NbCoNiAl (F-43m), -1% uniaxial strain along [111]
functional: DFT-HSE06
magnetic moment: 0.62 μB/atom